| Compound | System | Functional | Remark | Result |
|---|---|---|---|---|
| O loss from WOCl4* to give WCl4* and O* on the Si-terminated (112) facet of tetragonal-phase WSi2 already carrying 7.2 H adatoms per nm² | 1.24 nm² cell | rev-vdW-DF2 | this method missed its lab check on clean surfaces' barriers; the layer rearranges into a higher form than its reference, and a lower one may exist; any barrier to entering the layer is left out; DFT didn't follow the whole path | energy of the activated complex relative to the reactant in the gas phase -0.13 eV |
| the reaction CH3CH2I* → CH2CH2I* + H* on Ru(0001) precovered with 3.1 Me-amd per nm² | 1.59 nm² cell, Me-amd: N,N'-dimethylacetamidinate | optB88-vdW//rev-vdW-DF2 | the same calculation in rev-vdW-DF2 missed its lab check on clean surfaces' barriers; any barrier to entering the layer is left out; only an estimate, as no saddle converged; a reactant or product has no intact minimum; further bonds break past the saddle | energy of the activated complex relative to the reactant in the gas phase 0.26 eV |
| dissociation of adsorbed BH3 to adsorbed BH2 and H on Rh(211) with 1.7 preadsorbed acetylacetonate ligands per nm² | 1.78 nm² cell, acac: acetylacetonate | r2SCAN+rVV10//rev-vdW-DF2 | the same calculation in rev-vdW-DF2 missed its lab check on clean surfaces' barriers; any barrier to entering the layer is left out; the slab's lower magnetic state isn't used | energy of the activated complex relative to the reactant in the gas phase -2.97 eV |
| the reaction MoO2I2* → MoO2I* + I* on Mo(321) precovered with 10.8 H per nm² | 1.11 nm² cell | RPBE//rev-vdW-DF2 | the layer rearranges into a higher form than its reference, and a lower one may exist | energy of the activated complex relative to the reactant in the gas phase -2.67 eV; change in transition-state energy from the clean surface, with both energies relative to the gas 1.99 eV |
| reaction Sc(Me-amd)Cp2* → Sc(Me-amd)(Cp)* + (Cp)* on Sc/Si-terminated ScSi(010) (axes c < a < b) | Me-amd: N,N'-dimethylacetamidinate | r2SCAN+rVV10//rev-vdW-DF2 | the same calculation in rev-vdW-DF2 missed its lab check | energy of the activated complex relative to the reactant in the gas phase -2.58 eV |
| reaction Ni(CH2CHCH2)(Cp)* → Ni(cyclo[CCHCHCHCH])(CH2CHCH2)* + H* on Al/Ni-terminated NiAl(110) precovered with 22.4 Ni per nm² | 0.94 nm² cell | rev-vdW-DF2 | this method missed its lab check on clean surfaces' barriers; the barrier may be too high, as the path starts above the reactants' lowest state; only an estimate, as no saddle converged | energy of the activated complex relative to the reactant in the gas phase -2.15 eV |
| C2H6(ads) → 2 CH3(ads) on Ir(100) | - | RPBE//rev-vdW-DF2 | only an estimate, as no saddle converged | energy of the activated complex relative to the reactant in the gas phase 1.94 eV |
| dissociation of adsorbed CoH(PF3)4 into adsorbed Co(PF3)4 and H on the Co-covered, Si-terminated CoSi2(111) surface (6.1 Co nm⁻²) | 1.49 nm² cell | RPBE//rev-vdW-DF2 | the barrier may be far too high, as the path may not begin at the reactant's lowest pose; the program warned about an electronic state; only an estimate, as no saddle converged | energy of the activated complex relative to the reactant in the gas phase 1.61 eV |
| Ta(CH3)3Cl2* → Ta(CH3)2Cl2* + CH3* step on Al-terminated Al3Ta(110) already holding 5.0 C2H5* per nm² | 1.4 nm² cell | RPBE//rev-vdW-DF2 | the barrier may be too high, as the path starts above the reactants' lowest state; a lower path may have been missed; DFT didn't follow the whole path | energy of the activated complex relative to the reactant in the gas phase 2.53 eV |
| reaction Co(iPr-amd)2* → Co(iPr-amd)* + iPr-amd* on Co/Si-terminated CoSi(100) precovered with 10.2 H per nm² | 1.56 nm² cell, iPr-amd: N,N'-diisopropylacetamidinate | r2SCAN+rVV10//rev-vdW-DF2 | the same calculation in rev-vdW-DF2 missed its lab check on clean surfaces' barriers; the energy of spin polarization is rev-vdW-DF2's; only an estimate, as no saddle converged; the slab's lower magnetic state isn't used; may be bound too weakly, as this method favours another spin | energy of the activated complex relative to the reactant in the gas phase -1.63 eV |
| reaction Al(C2H5)3* → Al(C2H5)2* + C2H5* on Al/Co-terminated CoAl(110) precovered with 4.4 Cl per nm² | 0.91 nm² cell | rev-vdW-DF2 | this method missed its lab check on clean surfaces' barriers; the saddle has no imaginary mode on a rigid slab; the layer rearranges into a higher form than its reference, and a lower one may exist | energy of the activated complex relative to the reactant in the gas phase -0.77 eV |
| SiI3N(C(CH3)(NCH(CH3)2))(CH(CH3)2)* → iPr-amd* + SiI3* on Ni/Si-terminated NiSi(010) (axes b < a < c) | iPr-amd: N,N'-diisopropylacetamidinate | rev-vdW-DF2 | this method missed its lab check; the surface itself rearranges; a lower path, on which other bonds change too, may exist; only an estimate, as no saddle converged; further bonds break past the saddle | energy of the activated complex relative to the reactant in the gas phase -0.34 eV |